Simulation summary

Calculations on Mg$_{6}$ZnO$_{7}$ [R$\bar{3}$m] (+0.8% uniaxial strain along [0001]) with PET-OMAD-S+D3(BJ) (machine-learned potential) yield a strain energy E$_{s}$ of 0.593 meV per atom and a uniaxial stress (+ tensile, − compressive) of 2.639 GPa.